How well do first-principles methods describe GdMo6Se8 (R-3)?

### Band gap
| source | value | notes |
|---|---|---|
| lab | 0 eV | PbMo6S8 type, a metal, no gap |
| r2SCAN meta-GGA | 0.00 eV | calculated |